Within hybrid DFT (HSE06), TaCoPd6 (space group P-6m2) (on the lattice of TaNbPd6) is found to have a largest atomic spin magnetic moment of 2.456 μB.
Within DFT (PBEsol), USn3 (space group P4/mmm) (+3% biaxial strain in the (110) plane) (remark: doubtful: the result may have an error that comes from the set-up or the analysis) is found to have a largest atomic spin magnetic moment of 1.968 μB.
Within B1WC, ordered Sr0.5Ca0.5Ni2F6 (space group C2/m) (+2% biaxial strain in the (001) plane) is found to have a largest atomic spin magnetic moment of 1.756 μB.
Within PBEsol+SOC, manganese triiodide (space group P63/mcm) is found to have a largest atomic spin magnetic moment of 3.821 μB and a maximum absolute local orbital moment of 0.095 μB.